First-principles data

Sn<sub>4</sub>Ge<sub>3</sub>As<sub>2</sub>Te<sub>7</sub> (Cm) / r²SCAN+rVV10 / magnetic moment 0.00 μB per atom
Ni<sub>2</sub>K<sub>6</sub>O<sub>7</sub> (P-1) / DFT-r2SCAN / magnetic moment 0.00 μB per atom
K<sub>4</sub>As<sub>2</sub>O<sub>7</sub>Br<sub>2</sub> (C2) / DFT-r2SCAN / magnetic moment 0.00 μB per atom
CaV2O5 (Cmcm) / DFT-r2SCAN / magnetic moment 0.00 μB per atom